1. WTiRb2N4 [I-4], biaxially strained by +1% in the (001) plane: hybrid DFT (HSE06) volume 18.9 Å³/atom
2. GaHf8N4 [I4/m]: MACE-MPA-0 (machine-learned potential) (remark: without LO-TO splitting) top optical phonon 468 cm-1